{"compound": "ZrCuSiAs", "space_group": "P4/nmm", "method": "PBEsol", "λ × mean-squared phonon energy [meV²]": 147, "ω_log [meV]": 25.2}
{"compound": "LaRhSi", "space_group": "P2₁3", "method": "PBEsol", "λ × mean-squared phonon energy [meV²]": 99, "ω_log [meV]": 10.8}
{"compound": "YbCuSb2", "space_group": "P4/nmm", "method": "PBEsol", "λ × mean-squared phonon energy [meV²]": 35, "ω_log [meV]": 8.7}
{"compound": "LuCuSn", "space_group": "P63mc", "method": "PBEsol", "λ × mean-squared phonon energy [meV²]": 20, "ω_log [meV]": 13.6}
{"compound": "Li4Si2H", "space_group": "Cmmm", "method": "PBEsol", "λ × mean-squared phonon energy [meV²]": 422, "ω_log [meV]": 29.6}
{"compound": "YCuSi", "space_group": "P63/mmc", "method": "PBEsol", "λ × mean-squared phonon energy [meV²]": 150, "ω_log [meV]": 17.0}
{"compound": "Ti₃Rh₂In₃", "space_group": "P6̄2m", "method": "PBEsol", "λ × mean-squared phonon energy [meV²]": 132, "ω_log [meV]": 18.5}
{"compound": "BaCd2", "space_group": "Imma", "method": "PBEsol", "λ × mean-squared phonon energy [meV²]": 21, "ω_log [meV]": 6.3}
{"compound": "Ac₄Bi₃Po", "space_group": "I4/mmm", "method": "PBEsol", "λ × mean-squared phonon energy [meV²]": 19, "ω_log [meV]": 8.8}